According to transition-state theory on RPBE with r2SCAN+rVV10's prefactor, a single C atom adsorbed on W(110) (remark: the same calculation in r2SCAN+rVV10 missed its lab check on barriers) has an adatom hop rate per path along the easy diffusion direction at 25 °C of 2.4e-05 s⁻¹, an adatom hop rate per path along the easy diffusion direction at 100 °C of 0.081 s⁻¹, an adatom hop rate per path along the easy diffusion direction at 250 °C of 860 s⁻¹ and an adatom hop rate per path along the easy diffusion direction at 400 °C of 150000 s⁻¹.
According to transition-state theory on r2SCAN+rVV10 with PBEsol's prefactor, a lone W adatom on the Al-alloyed Ru(0001) surface, with Al in 25% of top-layer sites (remark: not checked against measurements; the slab's magnetism may be an artefact; the added element's arrangement is assumed) has an adatom hop rate per path along the easy diffusion direction at 25 °C of 3.1e-15 s⁻¹, an adatom hop rate per path along the easy diffusion direction at 100 °C of 8.2e-10 s⁻¹, an adatom hop rate per path along the easy diffusion direction at 250 °C of 0.0013 s⁻¹ and an adatom hop rate per path along the easy diffusion direction at 400 °C of 3.4 s⁻¹.
At the transition-state theory on PBEsol level, one Co adatom on pseudomorphic 2 ML Co/Cu(100) (remark: not checked against measurements; the added element's arrangement is assumed) shows an adatom hop rate per path along the easy diffusion direction at 25 °C of 0.12 s⁻¹, an adatom hop rate per path along the easy diffusion direction at 100 °C of 62 s⁻¹, an adatom hop rate per path along the easy diffusion direction at 250 °C of 76000 s⁻¹ and an adatom hop rate per path along the easy diffusion direction at 400 °C of 3.9e+06 s⁻¹.
According to transition-state theory on PBEsol, a single Ru atom adsorbed on Mo(100) (remark: the same calculation in r2SCAN+rVV10 missed its lab check on barriers; a lower route may have been missed; a lower site may have been missed) has an adatom hop rate per path along the easy diffusion direction at 25 °C of 7.9e-11 s⁻¹, an adatom hop rate per path along the easy diffusion direction at 100 °C of 2.5e-06 s⁻¹, an adatom hop rate per path along the easy diffusion direction at 250 °C of 0.34 s⁻¹ and an adatom hop rate per path along the easy diffusion direction at 400 °C of 230 s⁻¹.
At the transition-state theory on r2SCAN+rVV10 level, the Cu adatom on pseudomorphic 2 ML Nb/Ta(110) (remark: not checked against measurements; the added element's arrangement is assumed) shows an adatom hop rate per path along the easy diffusion direction at 25 °C of 4.2e+07 s⁻¹, an adatom hop rate per path along the easy diffusion direction at 100 °C of 3.2e+08 s⁻¹, an adatom hop rate per path along the easy diffusion direction at 250 °C of 3.3e+09 s⁻¹ and an adatom hop rate per path along the easy diffusion direction at 400 °C of 1.2e+10 s⁻¹.
According to transition-state theory on RPBE with r2SCAN+rVV10's prefactor, a Ru monomer on bare TiN(100) (remark: the same calculation in r2SCAN+rVV10 missed its lab check on barriers; the program warned about an electronic state) has an adatom hop rate per path along the easy diffusion direction at 25 °C of 440000 s⁻¹, an adatom hop rate per path along the easy diffusion direction at 100 °C of 9.2e+06 s⁻¹, an adatom hop rate per path along the easy diffusion direction at 250 °C of 3e+08 s⁻¹ and an adatom hop rate per path along the easy diffusion direction at 400 °C of 2.1e+09 s⁻¹.
At the transition-state theory on RPBE with r2SCAN+rVV10's prefactor level, an isolated ruthenium adatom on the (111) surface of iridium subjected to 3% tensile biaxial strain (remark: not checked against measurements; functionals disagree on its spin) shows an adatom hop rate per path along the easy diffusion direction at 25 °C of 5200 s⁻¹, an adatom hop rate per path along the easy diffusion direction at 100 °C of 310000 s⁻¹, an adatom hop rate per path along the easy diffusion direction at 250 °C of 3.3e+07 s⁻¹ and an adatom hop rate per path along the easy diffusion direction at 400 °C of 4.3e+08 s⁻¹.